Computed values

Calculations on an Al-on-Sn substitution (Al<sub>Sn</sub>) in Ag<sub>2</sub>FeSnS<sub>4</sub> (Fmm2) (1 in 4) with DFT-PBEsol yield an a-axis length of 7.694 angstrom, a b-axis lattice constant of 7.684 angstrom, a c-axis lattice parameter of 11.61 angstrom, an average distance from the dopant site to its 4 nearest neighbors of 2.281 angstrom and a change in cell volume per atom of -1.675 %.
With DFT (r2SCAN), we obtain for a vanadium-on-Zr substitution in ZrRh<sub>3</sub>Zn<sub>2</sub> (P-3m1) (1 in 6) an a-axis length of 4.346 angstrom, a c-axis lattice parameter of 10.60 angstrom, an average distance from the dopant site to its 14 nearest neighbors of 2.799 angstrom and a change in cell volume per atom of -1.527 %.
Calculations on a Si-on-P substitution (Si<sub>P</sub>) (site 2 of 3) in Ga<sub>4</sub>NP<sub>3</sub> (R3m) (1 in 12) with DFT (r2SCAN) yield an a-axis length of 3.699 angstrom, a c-axis lattice parameter of 36.57 angstrom, an average distance from the dopant site to its 4 nearest neighbors of 2.353 angstrom and a change in cell volume per atom of 0.381 %.
With rev-vdW-DF2, we obtain for a Cl-on-S substitution (Cl<sub>S</sub>) (site 1 of 4) in GeSb<sub>2</sub>S<sub>4</sub> (R3m) (under -0.8% of biaxial strain in the (0001) plane, 6.25% Cl) an a-axis length of 3.833 angstrom, a c-axis lattice parameter of 39.94 angstrom, an average distance from the dopant site to its 3 nearest neighbors of 2.781 angstrom and a change in cell volume per atom of 4.755 %.
Calculations on Sr<sub>2</sub>RuGa (R3m) with DFT (r2SCAN) yield an a-axis length of 4.276 angstrom and a c-axis lattice parameter of 25.02 angstrom.
With hybrid DFT (HSE06), we obtain for RhAsS (Pca21) an a-axis length of 5.772 angstrom, a b-axis lattice constant of 5.782 angstrom, a c-axis lattice parameter of 5.765 angstrom, a ρ of 7.246 g/cm³, an average nearest-neighbor distance of 2.319 angstrom and a minimum distance between any two atoms of 2.280 angstrom. When RhAsS (pyrite-type derivative) is measured, the density is 7.22 g/cm³ (298 K, X-ray density).
With DFT (r2SCAN), we obtain for a Sn-on-Ga substitution (Sn<sub>Ga</sub>) (next to 4 N) in Ga<sub>3</sub>Al<sub>2</sub>N<sub>4</sub>P (Cm) (1 in 9) an a-axis length of 5.708 angstrom, a b-axis lattice constant of 3.295 angstrom, a c-axis lattice parameter of 13.76 angstrom, an average distance from the dopant site to its 4 nearest neighbors of 2.162 angstrom and a change in cell volume per atom of 2.473 %.
Calculations on a vanadium-on-Cd substitution in cadmium indate (CdIn<sub>2</sub>O<sub>4</sub>) (I4<sub>1</sub>/amd) (1 in 4) with DFT (r2SCAN) yield an a-axis length of 6.473 angstrom, a c-axis lattice parameter of 9.197 angstrom, an average distance from the dopant site to its 4 nearest neighbors of 1.968 angstrom and a change in cell volume per atom of -1.042 %.
With DFT (r2SCAN), we obtain for a Pt-on-Rh substitution (Pt<sub>Rh</sub>) (next to 3 Ge and 8 Zn) in Rh<sub>2</sub>Zn<sub>4</sub>GeSi (P-6m2) (1 in 8) an a-axis length of 4.099 angstrom, a c-axis lattice parameter of 8.177 angstrom, an average distance from the dopant site to its 11 nearest neighbors of 2.683 angstrom and a change in cell volume per atom of 0.500 %.
With DFT-PBEsol, we obtain for Er substituting for Sc in Sc2AgSi2 (P4/mbm) (1 in 12) an a-axis length of 6.606 angstrom, a c-axis lattice parameter of 4.010 angstrom, an average distance from the dopant site to its 15 nearest neighbors of 3.131 angstrom and a change in cell volume per atom of 1.169 %.
With DFT (r2SCAN), we obtain for Al<sub>5</sub>Sb<sub>3</sub>Se<sub>3</sub> (Pmm2) an a-axis length of 4.165 angstrom, a b-axis lattice constant of 12.47 angstrom and a c-axis lattice parameter of 6.022 angstrom.
With r2SCAN+D3(BJ), we obtain for an I-on-Te substitution (I<sub>Te</sub>) in PtTe (R-3m) (1 in 26) an a-axis length of 3.958 angstrom, a c-axis lattice parameter of 20.26 angstrom, an average distance from the dopant site to its 3 nearest neighbors of 2.675 angstrom and a change in cell volume per atom of 0.367 %.
With DFT (r2SCAN), we obtain for Hf substituting for Zr in Zr2Co (I4/mcm) (1 in 16) an a-axis length of 6.292 angstrom, a c-axis lattice parameter of 5.562 angstrom, an average distance from the dopant site to its 15 nearest neighbors of 3.154 angstrom and a change in cell volume per atom of -0.180 %.
Calculations on a Pt-on-Ni substitution (Pt<sub>Ni</sub>) (6-fold site) in CoPdNi<sub>2</sub>Si<sub>4</sub> (Pm) (25% Pt) with DFT (r2SCAN) yield an a-axis length of 5.312 angstrom, a b-axis lattice constant of 3.343 angstrom, a c-axis lattice parameter of 5.838 angstrom, an average distance from the dopant site to its 6 nearest neighbors of 2.423 angstrom and a change in cell volume per atom of 3.580 %.
Calculations on cubic barium stannate with hybrid DFT (HSE06) yield an a-axis length of 4.121 angstrom. In experiments on BaSnO3 (Pm-3m), a = 4.12 Å (perovskite).
With DFT (r2SCAN), we obtain for Zr<sub>4</sub>MoGe<sub>3</sub> (I4/mcm) an a-axis length of 10.55 angstrom, a c-axis lattice parameter of 5.308 angstrom, a ρ of 7.625 g/cm³, an average nearest-neighbor distance of 2.732 angstrom and a Mo–neighbour distance averaged over the 6 closest atoms of 2.662 angstrom.